First-principles data

ωB97M-V/SMD//B3LYP-D4 gives the aqueous reaction of OH⁻ and N(CH₃)₄⁺ with Si(NH₂)₂F-N(SiH₃)₂ (a model cluster for Si3N4) that breaks the Si–N bond (with 3 extra water molecules treated explicitly, 1 mol L⁻¹ preassembled etchant, via an associative pathway) (remark: this method missed its lab check; the change with temperature is unreliable; ωB97M-V's Si-N barriers are far below those from measured etch rates) a largest free energy barrier at 80 °C measured from the reactants or any preceding minimum of 53.5 kJ mol⁻¹ and a log10(k_Eyring/s⁻¹) per bond at 80 °C with 1 mol/L pre-associated etchant of 5.0.
rev-vdW-DF2 predicts that SiCl₄ on Ni/Si-terminated NiSi(111) with 0.6 iPr-dad nm⁻² preadsorbed (1.54 nm² cell, iPr-dad: 1,4-diisopropyl-1,4-diazabutadiene) has a r(Cl–Si) within the adsorbate of 2.04 Å.
HSE06 on r2SCAN+rVV10 geometries predicts that Y,W-codoped polar orthorhombic Hf₀.₅Zr₀.₅O₂ (Pca2₁) with 6.25% Y and 3.12% W on the cation sites (zero external stress, one special quasi-random Zr₁₅Hf₁₄Y₂WO₆₄ cell, domain-wall-free switching with interchange of the spacer and polar layers) (remark: not checked against measurements) has a ferroelectric switching barrier of 40.7 meV per formula unit.
r2SCAN molecular dynamics predicts that a struck O lattice atom in HfO₂ (baddeleyite structure, monoclinic angle β = 99°, a < b < c, 0 K, cell size 192 atoms, knock-on atom 3-coordinated by hafnium, initial kinetic energy 24.8 eV, directed about 3° from [001] and 69° from one of its outward bond vectors, recoil axis offset 1.0 Å from the oxygen atom 2.6 Å ahead, single simulation) (remark: may be off, as a trajectory didn't conserve energy well) has an excess potential energy over the defect-free crystal at t = 2.6 fs of 0.95 eV, an excess potential energy over the defect-free crystal at t = 3.91 fs of 1.92 eV, an excess potential energy over the defect-free crystal at t = 5.9 fs of 3.85 eV, an excess potential energy over the defect-free crystal at t = 8.67 fs of 6.87 eV, an excess potential energy over the defect-free crystal at t = 12.44 fs of 9.24 eV and an excess potential energy over the defect-free crystal at t = 18.43 fs of 15.47 eV.
harmonic transition-state theory on r2SCAN+rVV10//rev-vdW-DF2 gives H₂O₂* → OOH* + H* on Ir(111) precovered with 7.8 CO/nm² (slab cell with a surface area of 1.03 nm²) (remark: the same calculation in rev-vdW-DF2 missed its lab check on clean surfaces' barriers; the layer rearranges into a higher form than its reference, and a lower one may exist) a log10(kf/s⁻¹) at 200 °C of 8.2, a log10(kf/s⁻¹) at 300 °C of 9.1 and a log10(kf/s⁻¹) at 400 °C of 9.7.
r2SCAN meta-GGA predicts that a Ga atom (bonded to 6 O; 3.90 Å from the defect) at an O vacancy holding one H (charge -1; as H on metal; the missing O was bonded to 1 In, 2 Ga and 1 Zn; nearest metals Ga at 1.8 Å, In at 1.9 Å, Ga at 2.3 Å, Zn at 2.3 Å and Ga at 3.5 Å) in amorphous In-Ga-Zn oxide (In:Ga:Zn = 3:2:1) (remark: such values missed their lab check; a learned potential made the glass; metals trap two of the electrons, and in HSE06 such forms are almost never as stable as charge +1) has a ⁷¹Ga quadrupole coupling constant (C_Q) of 16.3 MHz and an electric field gradient asymmetry parameter of 0.79.
rev-vdW-DF2 gives AlH(CH₃)₂I(ads) → AlH(CH₃)₂(ads) + I(ads) on Al/Cu-terminated θ-CuAl₂(101) (remark: this method puts whole depositions too far uphill; a bond is so stretched that an adsorbate may be little more than its pieces) a surface reaction energy ΔE, each adsorbate in its own cell of -0.02 eV.
LAK on r2SCAN geometries predicts that a Zn atom (bonded to 4 O; 2.50 Å from the defect) at interstitial H (charge +1; as a hydroxyl; nearest metals Zn at 2.3 Å, Zn at 2.5 Å, Zn at 2.5 Å, In at 2.6 Å and Zn at 2.7 Å) in amorphous oxide of In and Zn in the atomic ratio 1:2 (remark: such values missed their lab check; a learned potential made the glass) has a C_Q(⁶⁷Zn) of 28.1 MHz.
DFT (PBEsol) predicts that the band of the Si-O stretch of O bonded to Mo and Si (one mode per cell) at the reacting site after the step MoO2Cl2 → MoO2Cl* + Cl* on clean (100) face of silicon with p(2×2)-ordered buckled dimers (1.2 nm² per periodic cell) (remark: the product may have lower forms) has a harmonic wavenumber of 748 1/cm.
harmonic transition-state theory on optB88-vdW//rev-vdW-DF2 gives the reaction CNH* → NH* + C* on Si/Ti-terminated Ti5Si3(0001) (remark: the same calculation in rev-vdW-DF2 missed its lab check on barriers; the program warned about an electronic state; an adsorbed atom has sunk below the surface; no saddle was found on the path) a log10 of the site-normalized backward rate constant in s⁻¹ at unit coverages, 300 °C of -16.8.
DFT-LDA predicts that monolayer HfSSe on monolayer SnS₂, Se-Hf-S from the bottom, in AbC AbC stacking (sites labeled bottom to top, uppercase for anions and lowercase for cations, strained to the same lattice parameter) (remark: not checked against measurements) has a perpendicular distance between facing atomic planes of neighbouring layers of 2.791 Å, a change in electrostatic potential from the bottom vacuum to the top vacuum of 115.9 mV, an interlayer shear mode of rigid layers of 21.2 1/cm and an interlayer breathing frequency ωLB in the rigid-layer model of 34.4 1/cm.
harmonic transition-state theory on optB88-vdW//rev-vdW-DF2 gives adsorbed Ru(acac)2(CO)₂ → adsorbed Ru(acac)(CO)₂ + adsorbed acac on Ru(101̄5) pre-covered by B at 10.6 nm⁻² (1.69 nm² cell, acac: acetylacetonate) (remark: the same calculation in rev-vdW-DF2 missed its lab check on clean surfaces' barriers; the barrier may be too high, as the path starts above the reactants' lowest state; the surface itself rearranges; the search may have missed a lower arrangement of the layer; DFT didn't follow the whole path; may be too fast, as any rise to the separated fragments isn't counted) a log10 γ at 300 °C, γ = reaction probability per gas-surface collision of 0.0.
ωB97M-V/SMD//B3LYP-D4 gives transition state 3 for aqueous-phase rupture of the Si–N bond by H₂O with NH₃ assistance in a Si(NH₂)(OH)₂-N(SiH₃)₂ cluster representing silicon nitride (3 further explicit waters, etchant at 1 mol/L, associative path; at this point: H transfer) a Wiberg index of the scissile Si–N bond to the leaving group of 0.47, a partial charge on the central Si from IAO population analysis of 1.81 e and an IAO partial charge of the leaving nitrogen atom of -1.18 e.
LAK on r2SCAN geometries predicts that an O atom (bonded to 1 In and 2 Ga; 3.03 Å from the defect) at an O vacancy (charge +2; the missing O was bonded to 3 Ga; nearest metals Ga at 1.6 Å, Ga at 2.3 Å, Ga at 3.0 Å, Ga at 3.2 Å and Ga at 3.3 Å) in amorphous In-Ga-Zn-O (In:Ga:Zn = 1:4:1) (remark: such values missed their lab check; a learned potential made the glass; includes a lasting rearrangement of the glass) has a ¹⁷O quadrupole coupling constant (C_Q) of 4.24 MHz.
r2SCAN ΔSCF on r2SCAN+rVV10 geometries predicts that an N atom (in C8H23N2Si; bonded to 2 C and Si, and to Ga of the surface) of reacted SiH2(NEt2)2 (turned into C8H23N2Si (with H from the slab, on Ga and O)) on amorphous InGaZnO4 with 6.9 OH per nm² (coverage 0.43 per nm²) (remark: its lab check passed, but had no case like this; one small patch, and a learned potential made the glass; the surface is metastable, as it has a lower form; other products may be lower) has a binding energy Eb of the nitrogen 1s level with respect to the vacuum level of the surface without adsorbates (calibrated to one measured line) of 403.69 eV.
HSE06 hybrid DFT gives vacant N site near the junction of Si₃N₄ with the (001) surface of Si (2.3 Å into the amorphous Si₃N₄ from interface 2, site bonded to 3 Si, EF at the VBM of Si, vs. N₂ molecules) (remark: one site in one model; includes a wider rearrangement of the stack; the carrier is trapped on other atoms nearby; its rebonding leaves an atom further out short of a bond; not checked against measurements) a formation energy, charge state 0 of 3.54 eV.
ωB97M-V//ωB97X-D3(BJ) predicts that the gas-phase dissociative ionization e⁻ + Co(EtCp)(OH) → Co(EtCp)⁺ + OH + 2 e⁻ (remark: not checked against measurements) has a minimum energy thermochemically required for the reaction at 0 K of 10.74 eV.
PBEsol on r2SCAN+rVV10 geometries gives the Ruddlesden-Popper phase Ba₄Zr₃O₁₀ (0% biaxially strained (001) film, I4/mmm structure, axes as in the high-symmetry RP parent cell, a ≤ b) (remark: not checked against measurements) an average Born effective charge of O along the a axis of -2.86 e, a site-averaged b-axis Born effective charge of oxygen of -2.86 e and a ⟨Z*cc⟩ of O of -2.86 e.
HSE06 on r2SCAN geometries predicts that a Zn atom (bonded to 4 O at 1.93 to 1.96 Å) in amorphous In-Ga-Zn-O (In:Ga:Zn = 2:3:1) (quenched sample no. 4, free of defects) (remark: such values missed their lab check; a learned potential made the glass) has a C_Q(⁶⁷Zn) of 15.6 MHz.
DD-PBE0 on HSE06 geometries gives a Sn atom occupying a Si lattice site paired with a S atom occupying an O lattice site in quartz (SiO₂) in P3₂21, trigonal (charge -1, spin 1/2, about C1 symmetry, nucleus: S with 1 Si at 2.04 Å and 1 Sn at 2.49 Å, part of the defect, 2.49 Å from the atom with the most spin) (remark: the isotropic part lacks core polarization) an isotropic ³³S hyperfine constant of 44.9 MHz and a ³³S anisotropic hf interaction constant b (A_parallel = a_iso + 2b) of 31.5 MHz.
LC-ωPBE-D3(BJ)/SMD//B3LYP-D4 gives Si–Si oxidation by ClO⁻(aq) in silicon modeled as the SiH(SiH₃)F-SiH₃ cluster (explicit solvation by 3 extra waters, 1 molar etchant, oxidation in more than one elementary step) (remark: this method missed its lab check) a reactant-complex free energy at 25 °C, referenced to the free reactants of 21.9 kJ mol⁻¹, a Gibbs free energy of the intermediate (adduct) relative to the separated reactants at 25 °C of 1.1 kJ mol⁻¹, a Gibbs energy of the second transition state relative to the separated reactants (Si-O forms, Si-Si breaks and O-Cl breaks, 25 °C) of 59.6 kJ/mol and a Gibbs free energy change from the separated reactants to the product complex at 25 °C of -480.5 kJ mol⁻¹.
RPBE//r2SCAN+rVV10 gives the reaction Zr(OH)3* + F* + H2O(g) → Zr(OH)4* + HF(g) at a top Zr atom (originally bonded to 6 F) on β-ZrF₄ (100) surface (1.54 nm² slab cell) (remark: not checked against measurements) a ΔE of ligand uptake of 0.61 eV.
r2SCAN+rVV10 predicts that the reaction Al-O + H2 → Al-H + H-O of one molecule with one Al-O bond in amorphous phase of Al₂SiO₅ (transition state at a representative Al–O bond (1.87 Å), attacked Al environment 5 O, leaving O environment 4 Al at 84°, 123° and 138° to the bond) (remark: a learned potential made the glass) has a Bader charge on the attacked Al atom of 2.46 e, a net atomic charge of the leaving O from Bader analysis of -1.54 e, a Bader effective charge of the attacking H atom from the molecule of -0.72 e and a Bader charge on the transferred H atom of 0.60 e.
dielectric-dependent range-separated hybrid r2SCAN gives intralayer interstitial Pd in free-standing monolayer MoSe₂ (2H phase) (remark: the defect holds the carrier little better than the perfect sheet does; the same atoms are lower as another defect; such values missed their lab check) a (1−/2−) thermodynamic transition level above the valence band edge of 2.63 eV, a (1−/2−) thermodynamic transition level below the conduction band edge of -0.19 eV and a defect level ε(-1/-2) with respect to the vacuum level of -3.36 eV.
TASK predicts that a single Ge vacancy in the near-interface region of GeO₂ on (001)-oriented Ge (Δz = 2.1 Å into Ge from interface 1, site with coordination 4 (all Ge)) (remark: one site in one model; one charge is only metastable; includes a wider rearrangement of the stack; its rebonding leaves an atom further out short of a bond; not converged with the cell's size; the same calculation in HSE06 missed its lab check) has a thermodynamic transition level ε(-3/-4) relative to the Ge valence band maximum of 0.89 eV.
LAK on r2SCAN geometries gives an O atom (bonded to 2 Ga and 1 Zn; 3.93 Å from the defect) at interstitial H (charge +1; as a hydroxyl; nearest metals Ga at 2.2 Å, Ga at 2.4 Å, Ga at 2.6 Å, Ga at 3.1 Å and Zn at 3.3 Å) in amorphous Ga-Zn oxide (Ga:Zn = 2:1) (remark: such values missed their lab check; a learned potential made the glass) a ¹⁷O quadrupole coupling constant (C_Q) of 5.00 MHz.
r2SCAN meta-GGA predicts that an O atom (bonded to 1 In, 1 Ga and 1 Zn; 3.25 Å from the defect) at two interstitial H from a split H2 (charge 0; as one H on metal and a hydroxyl; the metals nearest to either H are Zn at 1.7 Å, Zn at 1.8 Å, In at 2.7 Å, Zn at 2.7 Å and Zn at 2.7 Å) in amorphous In-Ga-Zn-O (In:Ga:Zn = 5:1:6) (remark: not checked against measurements; a learned potential made the glass; with the core hole its sign may differ) has an initial-state O 1s binding energy relative to the average for oxygen in the defect-free film of -0.42 eV and an initial-state O 1s core-level binding energy shift relative to the same atom in the defect-free structure of 0.09 eV.
HSE06 hybrid DFT predicts that (Ge2O)≡Sb in place of (Ge2O)≡Ge• near the HfO₂/Ge(001) interface (d = 0.3 Å into Ge, interface 2: lower Ge(001)/HfO₂) (remark: one site in one model; one charge is only metastable; this method missed its lab check) has a thermodynamic transition level ε(0/-1) relative to the Ge valence band maximum of 0.77 eV.
PBEsol on HSE06 geometries predicts that a Si-on-C antisite paired with an Al atom occupying a Si lattice site in 4H-SiC (4H polytype, charge 0, spin 1/2, on the quasi-cubic site of C and the quasi-cubic site of Si, about C3v symmetry, nucleus: C with 4 Si at 1.87 to 1.89 Å, 5.86 Å from the atom with the most spin, mean of 6 alike) has an isotropic ¹³C hyperfine coupling constant of 2.05 MHz, a dipolar part of the ¹³C hyperfine interaction, (A∥ − A_iso)/2 of 0.63 MHz and a local spin population from Voronoi analysis of 0.006 electrons.
TASK predicts that P_Si associated with H near the interface between SiO₂ and Si(001), model 3 (3.4 angstroms inside the silicon from interface 1) (remark: one site in one model; one charge is only metastable; the same calculation in HSE06 missed its lab check) has a thermodynamic transition level ε(+2/0) relative to the Si valence band maximum of -0.04 eV and a thermodynamic transition level ε(+1/0) relative to the Si valence band maximum of -0.18 eV.
r2SCAN+rVV10 gives the reaction Zr-O + HBr → Zr-Br + H-O of one molecule with one Zr-O bond in amorphous phase of ZrO₂ (for one representative 2.05 Å Zr–O bond, attacked Zr coordinated by 7 O, leaving O by 3 Zr, at 98° and 140° to the breaking bond) (remark: this method missed its lab check on reaction energies; a learned potential made the glass; other bonds change too; the search is unsure in glasses with a metal; the molecule falls apart with no barrier; the attacked bond doesn't fully break; includes a lasting rearrangement of the glass) a ΔG of reaction at 25 °C, 1 bar per gas of 2.70 eV, a ΔG of reaction at 400 °C, 1 bar per gas of 3.34 eV and a ΔG of reaction at 900 °C, 1 bar per gas of 4.16 eV.
vdW-DF2 predicts that trisilylamine adsorbed on clean Pd(111) (coverage 0.95 per nm², reacted: split into Si3NH6 (on Pd) and 3 × H (on Pd), 3 Si-H bonds opened) has a shortest interfacial Si-Pd bond, adsorbate Si to substrate Pd of 2.35 Å.